Simulation summary

compound & symmetry & case & method & result \\
\hline
In$_2$AlTeSe$_2$ & Cm, monoclinic & - & HSE06+D3 & calculated energy band gap 1.6 eV \\
W$_2$Pt$_2$AlCu & P2$_1$/m, monoclinic & (001) plane strained biaxially by -3%, remaining dimensions unchanged & r2SCAN meta-GGA & mean distance to the closest neighbouring atom 2.581 angstrom; smallest first-neighbour distance of tungsten 2.644 angstrom; first-shell W bond distance (max.) 2.933 angstrom \\
RhNiZnGa & F-43m, cubic & biaxial ε$_∥$ = +1.2%, (110) plane & r2SCAN meta-GGA & cell volume per atom 13 A^3/atom \\
ReSn3S2Se6 & P3m1 & - & HSE06 hybrid DFT & calculated energy band gap 0.0 eV \\
MgAg$_2$GeSe$_4$ & P1, triclinic & - & HSE06 hybrid DFT & formation energy -0.6 eV/atom \\
Pb$_3$ZrTi$_2$O$_9$ & Cm, monoclinic & - & LAK & reciprocal of the direction-averaged inverse hole effective mass 0.601 m_e \\
orthorhombic MgSiN$_2$ & Pna2$_1$, orthorhombic & at a pressure of 2 GPa & HSE06 hybrid DFT & first-shell Mg bond distance (max.) 2.110 angstrom; relative volume change -1.026 % \\
Pb3Si3N8 & P-6 & +1.6% biaxial strain in the (0001) plane, other dimensions held & GW (G0W0@r2SCAN) & calculated E$_g$^dir 0.891 eV \\
KYS$_2$ & R-3m, rhombohedral & - & DFT (PBEsol) & B$_0$ 47 GPa \\
V$_5$Se$_2$S$_2$ & C2/m, monoclinic & biaxial ε$_∥$ = +2.4%, (001) plane & HSE06 hybrid DFT & calculated energy band gap 0.0 eV \\
Co$_3$NiGe$_4$ & Pm, monoclinic & - & MACE-MPA-0 (machine-learned potential) & cell volume per atom 13 A^3/atom \\
AgBSe$_2$ & I-42d, tetragonal & - & DFT (PBEsol) & calculated energy band gap 1.6 eV \\